Calculated properties

Al2MnAsO8 (Cmmm, No. 65), at 300 K
functional: r²SCAN+U
median mean free path of heat-carrying phonons: 64 nm
thermal-conductivity-weighted median phonon group velocity: 4.8 km s⁻¹
median relaxation time of heat-carrying phonons: 12 ps

SnCd2SiAs4 (I-42m, No. 121), at 300 K
functional: r²SCAN+rVV10
median mean free path of heat-carrying phonons: 85 nm
thermal-conductivity-weighted median phonon group velocity: 1.9 km s⁻¹
median relaxation time of heat-carrying phonons: 45 ps

Cd2Si2AsP3 (C2, No. 5), at 300 K
functional: r²SCAN
median mean free path of heat-carrying phonons: 370 nm
thermal-conductivity-weighted median phonon group velocity: 2.9 km s⁻¹
median relaxation time of heat-carrying phonons: 110 ps

TaMnMg2O6 (P1, No. 1), at 600 K
functional: r²SCAN+U
median mean free path of heat-carrying phonons: 21 nm
thermal-conductivity-weighted median phonon group velocity: 3.6 km s⁻¹
median relaxation time of heat-carrying phonons: 5.2 ps

CaSr2Te3 (Immm, No. 71), at 600 K
functional: r²SCAN+rVV10
median mean free path of heat-carrying phonons: 15 nm
thermal-conductivity-weighted median phonon group velocity: 1.9 km s⁻¹
median relaxation time of heat-carrying phonons: 7.4 ps

Pd3Cs2Te4 (Fmmm, No. 69), at 300 K
functional: r²SCAN+rVV10
median mean free path of heat-carrying phonons: 15 nm
thermal-conductivity-weighted median phonon group velocity: 1.3 km s⁻¹
median relaxation time of heat-carrying phonons: 10 ps

SnPb2O4 (P42/mbc, No. 135), at 300 K
functional: r²SCAN
median mean free path of heat-carrying phonons: 52 nm
thermal-conductivity-weighted median phonon group velocity: 1.8 km s⁻¹
median relaxation time of heat-carrying phonons: 27 ps

ErCl3 (C2/m, No. 12), at 300 K
functional: r²SCAN+rVV10
median mean free path of heat-carrying phonons: 14 nm
thermal-conductivity-weighted median phonon group velocity: 1.5 km s⁻¹
median relaxation time of heat-carrying phonons: 8.8 ps

Bi3Ga5O12 (Ia-3d), at 300 K
functional: r²SCAN
median mean free path of heat-carrying phonons: 18 nm
thermal-conductivity-weighted median phonon group velocity: 2.7 km s⁻¹
median relaxation time of heat-carrying phonons: 6.9 ps

BeK4As2 (R-3m, No. 166), at 300 K
functional: r²SCAN+rVV10
median mean free path of heat-carrying phonons: 14 nm
thermal-conductivity-weighted median phonon group velocity: 1.9 km s⁻¹
median relaxation time of heat-carrying phonons: 6.7 ps

ReSm2O5 (P4/n, No. 85), at 600 K
functional: r²SCAN
median mean free path of heat-carrying phonons: 18 nm
thermal-conductivity-weighted median phonon group velocity: 2.5 km s⁻¹
median relaxation time of heat-carrying phonons: 6.0 ps

BaGe6N8 (Imm2, No. 44), at 600 K
functional: r²SCAN
median mean free path of heat-carrying phonons: 15 nm
thermal-conductivity-weighted median phonon group velocity: 3.0 km s⁻¹
median relaxation time of heat-carrying phonons: 5.5 ps

V5Te4 (C2/m), at 600 K
functional: r²SCAN
median mean free path of heat-carrying phonons: 28 nm
thermal-conductivity-weighted median phonon group velocity: 2.3 km s⁻¹
median relaxation time of heat-carrying phonons: 11 ps

Sr3TeS2 (P-3m1, No. 164), at 600 K
functional: r²SCAN+rVV10
median mean free path of heat-carrying phonons: 13 nm
thermal-conductivity-weighted median phonon group velocity: 2.1 km s⁻¹
median relaxation time of heat-carrying phonons: 5.7 ps

NiTeO4 (Imma, No. 74), at 300 K
functional: r²SCAN+U
median mean free path of heat-carrying phonons: 55 nm
thermal-conductivity-weighted median phonon group velocity: 3.2 km s⁻¹
median relaxation time of heat-carrying phonons: 18 ps

GaScSr2Se5 (Cmc21, No. 36), at 600 K
functional: r²SCAN+rVV10
median mean free path of heat-carrying phonons: 9.7 nm
thermal-conductivity-weighted median phonon group velocity: 2.0 km s⁻¹
median relaxation time of heat-carrying phonons: 4.4 ps